Simulation summary

Calculations on conduction electrons in CuP$_4$N$_7$ (No. 31) with r2SCAN + SOC yield a highest power factor over relaxation time (300 K) of 24 ×10¹⁰ W/(m K² s), a highest power factor over relaxation time (600 K) of 42 ×10¹⁰ W/(m K² s) and a highest power factor over relaxation time (900 K) of 48 ×10¹⁰ W/(m K² s).